Compound	Symmetry	Theory	Shear modulus [GPa]	Young's modulus [GPa]
H₅In₂O₁₀Tl₃	Pmn2₁	r2SCAN+rVV10	47	125